Computed values

At the PBEsol level, sinoite (Si$_{2}$N$_{2}$O) (uniaxial [001] strain of -1%) (remark: without LO-TO splitting) shows an ω$_{max}$(Γ) of 1059 cm^-1.

At the revTPSS level, HfSb2 (space group P4/nmm) shows a mean density of states in a window of roughly ±0.2 eV centred on E$_{F}$ of 0.373 states/eV per atom.

At the r²SCAN level, Ta$_{2}$InAl (space group I$\bar{4}$m2) shows a basal-plane ρ$_{e}$-ph at 300 K of 45.73 μΩ-cm, a ρ$_{c}$ (phonon-limited, 300 K) of 19.04 μΩ-cm, an electron-phonon coupling strength λ of 0.529 and an electron mean free path at 300 K of 4.675 nm.

At the vdW-DF3-opt2 level, ZrSeS4 (space group P2/m) (remark: doubtful) shows a directionally averaged hole effective mass (harmonic mean) of 0.206 m_0.

At the r²SCAN level, Cs3NbO4 (space group Imm2) shows an enthalpy of formation of -2.3 eV per atom.

At the r²SCAN level, CsSiSe3 (space group P-1) shows an enthalpy of formation of -0.9 eV per atom.

According to MACE-MPA-0 (machine-learned potential), RbSrMg$_{4}$ (space group F$\bar{4}$3m) has an enthalpy of formation of 0.1 eV per atom.

At the rVV10 level, Ti2SiPTe2 (space group P-4m2) shows a lowest optical phonon frequency at Γ (imaginary shown as negative) of 66.70 cm^-1.